Computed values

Within DFT (PBE), the point defect Cd_Mg⁰ in rhombohedral Sn₂CdMgO₆ [R3, #146] (40-atom simulation cell, with respect to the elemental phases) is found to have a ΔEf of 3.48 eV.
The point defect Na_Mg⁰ in tetragonal ZnMgNa₂As₂ [P-4m2, #115] (-2% biaxial (001) strain, 24-atom supercell, elemental reference states) was studied in DFT (PBEsol), where its ΔEf equals 1.35 eV.
A neutral Zn vacancy in Mg3ZnO4 [Pm-3m] (32-atom cell, from the pure elements) was studied in MACE-MPA-0 (machine-learned potential), where its ΔEf equals 3.03 eV.
The point defect Cl_N⁰ in hexagonal Cu₂ScN₂Cl [P-6m2, #187] (24-atom simulation cell, with respect to the elemental phases) was studied in PET-OMat-S (machine-learned potential), where its ΔEf equals -2.00 eV.
The point defect Cuᵢ⁰ in trigonal GeSi₅C₆ [P3m1, #156] (48-atom simulation cell, with respect to the elemental phases) was studied in MACE-MPA-0 (machine-learned potential), where its ΔEf equals 4.83 eV.
Within r2SCAN meta-GGA, the point defect V_W⁰ (next to 6 Ge and 4 Si) in orthorhombic W₄Ge₃Si₅ [Amm2, #38] (24-atom simulation cell, with respect to the elemental phases) is found to have a ΔEf of 2.71 eV.
The point defect Cuᵢ⁰ in tetragonal Si [I4₁/amd, #141] (-0.8% biaxial (001) strain, 32-atom supercell, elemental reference states) was studied in DFT (PBEsol), where its ΔEf equals 1.32 eV.
Within DFT (PBE), the point defect V_Zn⁰ in gahnite (Al₂ZnO₄) (28-atom simulation cell, with respect to the elemental phases) (remark: doubtful: it includes the strain energy of another functional's geometry) is found to have a ΔEf of 6.19 eV.
The point defect V_Se⁰ (next to 2 Ga and 4 In) in tetragonal GaInSe₂ [P4/mmm, #123] (32-atom simulation cell, with respect to the elemental phases) was studied in MACE-MPA-0 (machine-learned potential), where its ΔEf equals 1.26 eV.
A neutral F vacancy in RbAsF6 [R-3] (24-atom cell, from the pure elements) was studied in DFT (PBEsol), where its ΔEf equals 3.93 eV.
The point defect V_Si⁰ in tetragonal GeSi₂N₄ [I-42d, #122] (28-atom simulation cell, with respect to the elemental phases) was studied in DFT (PBE), where its ΔEf equals 10.22 eV.
Within MACE-MPA-0 (machine-learned potential), the point defect Sᵢ⁰ in trigonal W₄S₇Se [P3m1, #156] (48-atom simulation cell, with respect to the elemental phases) (remark: doubtful: it includes the strain energy of another functional's geometry) is found to have a ΔEf of 2.86 eV.
Within PBEsol+D3(BJ), the point defect B_Ga⁰ (site 2 of 5) in trigonal Ga₅BP₆ [P3m1, #156] (36-atom simulation cell, with respect to the elemental phases) is found to have a ΔEf of 0.50 eV.
The point defect V_Sc⁰ (site 1 of 3) in monoclinic InZn₂Sc₃O₈ [Cm, #8] (28-atom simulation cell, with respect to the elemental phases) was studied in SevenNet-0+D3(BJ) (machine-learned potential), where its ΔEf equals 12.54 eV.
Within DFT (PBE), the point defect V_Si⁰ (site 4 of 7) in orthorhombic W₂Ta₂GeSi₇ [Imm2, #44] (24-atom simulation cell, with respect to the elemental phases) is found to have a ΔEf of 2.86 eV.
Within PBE+D3(BJ), the point defect V_Te⁰ (site 3 of 3) in monoclinic BiSb₃Se₃Te₃ [Cm, #8] (30-atom simulation cell, with respect to the elemental phases) is found to have a ΔEf of 1.67 eV.